Computed values

The O atom (of those within 4 Å) whose 1s level changes most at an O vacancy (charge 0) in amorphous InGaZnO4 (cooled at 3 K/ps) was studied in LAK with a full core hole on r2SCAN geometries (remark: such values missed their lab check; a learned potential made the glass; some sites include a lasting rearrangement of the glass), where its ΔE<sub>onset</sub> at the O K absorption edge (same atom, with defect minus without), mean over 16 sites equals -0.35 eV, its O K-edge absorption onset shift relative to the same atom without the defect, minimum over 16 sites equals -0.84 eV, its highest value over 16 sites of the oxygen K-edge X-ray absorption onset shift, referenced to the same atom without the defect equals 0.15 eV, its standard deviation (1σ) of the O K-edge absorption onset shift over 16 sites equals 0.29 eV, its ΔE<sub>onset</sub> at the O K absorption edge (same atom, with defect minus without), mean over the 3 sites with 2 Ga + 2 Zn coordination equals -0.22 eV and its shift of the onset of the O K-edge absorption (relative to the same atom without the defect, mean over the 5 sites where it's bonded to 1 In, 1 Ga and 1 Zn) equals -0.48 eV.